Mg-Pt-Au compound Mg₃Pt₂Au (space group P4/mmm) / r2SCAN meta-GGA / DOS near EF (about ±0.2 eV) 0.238 states/eV per atom
L12 YAl₃ (space group Pm3̄m) / r2SCAN meta-GGA / DOS near EF (about ±0.2 eV) 0.279 states/eV per atom / average Fermi velocity 8.717 10⁵ m/s / direction-averaged Drude plasma frequency 5.959 eV / ρ0λ averaged over transport directions 14.27 10⁻¹⁶ Ω m²
Zr-Pt-Cu compound ZrPtCu₂ (space group P4/mmm) / OFR2 / DOS near EF (about ±0.2 eV) 1.085 states/eV per atom
CoNiCuAl3 (space group P3m1), -1.6% biaxial strain in the (11-20) plane / GGA-PBEsol / DOS near EF (about ±0.2 eV) 0.419 states/eV per atom / direction-averaged Drude plasma frequency 5.065 eV / ρ0λ averaged over transport directions 11.23 10⁻¹⁶ Ω m² / energy difference ΔE with respect to the unstrained lattice 6.694 meV/atom / half-trace of the in-plane stress tensor (compression negative) -5.773 GPa
SrTaIr (space group P4/nmm) / r2SCAN meta-GGA / DOS near EF (about ±0.2 eV) 0.667 states/eV per atom / direction-averaged Drude plasma frequency 3.893 eV / ωp (basal plane) 4.658 eV / intraband plasma frequency ωp (E ∥ c) 1.439 eV / ρ0λ averaged over transport directions 16.42 10⁻¹⁶ Ω m² / bulk resistivity × MFP, basal plane 11.46 10⁻¹⁶ Ω m²
Mg-La-Ag-Ga compound MgLaAg₂Ga₂ (space group P3̄m1) / HSE06 hybrid DFT / DOS near EF (about ±0.2 eV) 0.469 states/eV per atom / shear modulus (VRH average) 33.03 GPa / aggregate Young's modulus Y (VRH) 85.49 GPa / C11 128.0 GPa / C12 54.20 GPa / C13 43.27 GPa
ordered Hf₀.₅Ti₀.₅Ga (space group P4/mmm) / optB88-vdW / DOS near EF (about ±0.2 eV) 0.649 states/eV per atom / average Fermi velocity 4.989 10⁵ m/s
Ca-Y-Cu-Al compound CaYCuAl (space group F4̄3m), fixed CaYCuGa cell / HSE06 hybrid DFT / DOS near EF (about ±0.2 eV) 0.460 states/eV per atom / average Fermi velocity 5.938 10⁵ m/s
rubidium tantalum fluoride RbTaF₃ (space group Pm3̄m), -2.25% (001) biaxial strain / r²SCAN+SOC / DOS near EF (about ±0.2 eV) 0.936 states/eV per atom / half-trace of the in-plane stress tensor (compression negative) -3.689 GPa
ordered Hf₀.₅Zr₀.₅Mo (space group Fm3̄m), fixed HfTaMo₂ cell / GGA-PBEsol (remark: doubtful: the average over energy may be far from the value at the Fermi level itself, and can even change the other way) / DOS near EF (about ±0.2 eV) 1.515 states/eV per atom
titanium aluminum phosphide Ti₆Al₂P (space group P6̄2m) / MS2 / DOS near EF (about ±0.2 eV) 0.727 states/eV per atom
laitakarite (Bi₄Se₂S), P = 1.5 GPa / LDA (VWN) / DOS near EF (about ±0.2 eV) 0.111 states/eV per atom